Calculated properties

[PBEsol] Ge2HgS2Te in P-3m1, No. 164, at a pressure of 4.5 GPa: atomic volume = 20 A^3/atom
[r2SCAN+rVV10] Y3AsO6 in R-3, No. 148 (remark: doubtful): hole conductivity effective mass (directional harmonic mean) = 2.442 m_e
[HSE06] PdCu2Al3 in P4/mmm (remark: doubtful: it includes the strain energy of another functional's geometry): enthalpy of formation = -0.5 eV/atom
[r2SCAN] Ba3PdO4 in R-3c: atomic volume = 19 A^3/atom
[EV93] Fe-Co-In compound FeCoIn in P63/mmc, No. 194: average DOS within approximately ±0.2 eV of the Fermi level = 0.794 states/eV per atom, degree of spin polarisation around E_F = -45.82 %, maximum atom-resolved spin moment = 2.747 μ_B
[HSEsol] Pt-Ni compound Pt7Ni in Fm-3m, No. 225, -1% [111] uniaxial strain: calculated bandgap energy = 0.0 eV
[HSE06] hafnium tin silicide Hf6SnSi in Pm-3, No. 200, using the Hf6WSi cell parameters: calculated bandgap energy = 0.0 eV
[HSE06+D3(BJ)] Ti2PtSe6 in C2/m, at 4.5 GPa: average DOS within approximately ±0.2 eV of the Fermi level = 0.058 states/eV per atom
[HSE06] Al7P4Sb3 in R3, No. 146: electron band mass = 0.31 m_e
[PET-OMat-S (machine-learned potential)] IrPtNi2Al4 in I4mm: atomic volume = 13 A^3/atom
[PBEsol] GeSe (germanium selenide) in P63/mmc, No. 194, +2.4% biaxial (10-10) strain at constant perpendicular cell length: average DOS within approximately ±0.2 eV of the Fermi level = 0.232 states/eV per atom, average v_F = 4.730 10⁵ m/s, energy difference ΔE with respect to the unstrained lattice = 10.49 meV atom⁻¹, direction-averaged in-plane stress σ_ip (positive for tension) = 3.339 GPa
[B3PW91] In4PAsSb2 in Amm2, No. 38, at a pressure of 1 GPa (remark: doubtful: the run may have ended in a false, metastable or unconverged electronic or spin state): calculated bandgap energy = 0.3 eV
[PBEsol] HgWF6 in R-3: mass per unit volume = 4.336 g/cm^3, average nearest-neighbour interatomic distance = 2.067 Å, a-axis lattice constant = 5.791 Å, c-axis lattice parameter = 19.72 Å, mean bond length between the W site and its 6 nearest neighbours = 1.845 Å
[PBEsol] cadmium mercury zinc selenide CdHg3ZnSe5 in Imm2, No. 44: atomic volume = 27 A^3/atom
[BEEF-vdW] niobium vanadium selenide Nb3VSe10 in Pm, No. 6, under biaxial strain of -1% in the (001) plane: average DOS within approximately ±0.4 eV of the Fermi level = 0.224 states/eV per atom, energy difference ΔE with respect to the unstrained lattice = 1.441 meV atom⁻¹, direction-averaged in-plane stress σ_ip (positive for tension) = -0.776 GPa
[CHGNet 0.3.0 (machine-learned potential)] 8H-silicon carbide in P63mc, No. 186, -2.4% biaxial (11-20) strain at constant perpendicular cell length: energy difference ΔE with respect to the unstrained lattice = 18.19 meV atom⁻¹, direction-averaged in-plane stress σ_ip (positive for tension) = -11.89 GPa
[PBEsol] Au2SnSb in P-6m2: average DOS within approximately ±0.2 eV of the Fermi level = 0.417 states/eV per atom
[GW (G₀W₀@PBE)] barium palladium sulfide BaPd2S4 in P21/m, No. 11, under biaxial strain of +0.8% in the (001) plane: calculated smallest direct gap = 1.773 eV
[PBEsol] nickel germanide NiGe4 in P3121, No. 152, under biaxial strain of +2% in the (0001) plane: atomic volume = 17 A^3/atom
[LDA] platinum nickel germanide PtNi3Ge2 in P4mm, No. 99: calculated bandgap energy = 0.0 eV
[PBEsol] indium scandium nitride InSc4N5 in I4/m, No. 87, under biaxial strain of -1.5% in the (001) plane: calculated smallest direct gap = 1.332 eV
[r2SCAN] As4S3Te3, sheet (remark: doubtful): conduction band minimum below the vacuum level = 5.0 eV
[PET-MAD-S 1.6+D3(BJ) (machine-learned potential)] cesium lithium zirconium fluoride CsLiZrF6 in P-31c, No. 163: compression modulus = 28 GPa
[HSE06+D3(BJ)] Mo2Se3Te in P-1, No. 2, P-1-type order, 46% pairs of dissimilar atoms (remark: doubtful: it includes the strain energy of another functional's geometry): total-energy difference E − E(ordered Pm) = 44.15 meV atom⁻¹
[WC] RbLaSe2 in R-3m: electron band mass = 0.64 m_e
[PBEsol] cesium sodium niobium oxide Cs3NaNb4O12 in Im-3m, No. 229: lowest Γ-point phonon frequency excluding acoustic modes (imaginary reported as negative) = -296.0 1/cm
[r2SCAN] barium hafnium oxide BaHf4O9 in Pmmn, No. 59: atomic volume = 15 A^3/atom
[BEEF-vdW] CdZrSi2O7 in C2, No. 5, [100] axis strained by -4.5%, remaining dimensions unchanged: electron band mass = 0.62 m_e
[HSE06] La-Cu-Al-Ga compound La2Cu2AlGa5 in Amm2, No. 38, -2.4% [001] uniaxial strain: calculated bandgap energy = 0.0 eV
[r2SCAN] LaFeO3 in Imma: calculated bandgap energy = 1.7 eV
[PBEsol] BiSbSeTe2 in C2, at 1 GPa: largest Te–ligand distance in the first coordination shell = 3.111 Å, relative change in volume ΔV/V_0 = -3.535 %
[PET-OMat-S (machine-learned potential)] Mn2IrCo2PdGa2 in P-4m2, No. 115: enthalpy of formation = -0.3 eV/atom